First-principles data

PtCrO2 (platinum chromium oxide) (#166) was studied in DFT-PBE (remark: not the ground state), where its mean Fermi velocity equals 6.513 10⁵ m/s and its largest spin moment on one atom equals 2.803 μB. Within DFT-PBEsol, TaP (tantalum phosphide) (#187) is found to have a mean Fermi velocity of 4.050 10⁵ m/s. AgBiSe2 (silver bismuth selenide) (#123) was studied in DFT-PBEsol (remark: doubtful), where its mean Fermi velocity equals 3.910 10⁵ m/s. Within DFT-PBEsol, L12 Ag3Au (remark: doubtful) is found to have a mean Fermi velocity of 10.78 10⁵ m/s. TaMo intermetallic (#221) was studied in DFT-PBEsol (remark: doubtful), where its mean Fermi velocity equals 8.017 10⁵ m/s. Within r²SCAN+D4, NaTlSe2 (sodium thallium selenide) (#119) (remark: doubtful) is found to have a mean Fermi velocity of 8.364 10⁵ m/s. Within DFT-PBE, YGa3 intermetallic (#221) (remark: doubtful) is found to have a mean Fermi velocity of 7.628 10⁵ m/s. Within DFT-PBEsol, InGaNSb (#156) (biaxially strained by +2% in the (0001) plane) (remark: doubtful) is found to have a mean Fermi velocity of 4.048 10⁵ m/s and an energy relative to the unstrained cell of 6.715 meV/atom. Within WC, IrCu intermetallic (#221) is found to have a mean Fermi velocity of 3.298 10⁵ m/s and a spin polarisation near the Fermi level of -1.83 %. Within optB88-vdW, PbP (lead phosphide) (#123) (remark: doubtful) is found to have a mean Fermi velocity of 10.07 10⁵ m/s. Within DFT-PBE, HfMoN2 (hafnium molybdenum nitride) (#164) (biaxially strained by +2% in the (11-20) plane) (remark: doubtful) is found to have a mean Fermi velocity of 3.217 10⁵ m/s. HfTaN2 (hafnium tantalum nitride) (#187) was studied in DFT-r2SCAN (remark: doubtful), where its mean Fermi velocity equals 4.877 10⁵ m/s.